## HfSi3O8 in C2/m
r2SCAN results
mean atomic volume: 8.9 Å^3/atom

## NbTaC2 in P4mm
r2SCAN results
mean atomic volume: 11.2 Å^3/atom